## Ge2SeS, sheet
optB86b-vdW results
remark: doubtful: it includes the strain energy of another functional's geometry
enthalpy of mixing from the two-dimensional end members GeSe and GeS of the same structure type: 5.750 meV/atom

## Ge4SeS3, sheet
DFT-PBEsol results
enthalpy of mixing from the two-dimensional end members GeSe and GeS of the same structure type: 5.777 meV/atom

## ordered GeSe0.75S0.25, freestanding sheet
optB86b-vdW results
remark: doubtful: it includes the strain energy of another functional's geometry
enthalpy of mixing from the two-dimensional end members GeSe and GeS of the same structure type: 4.174 meV/atom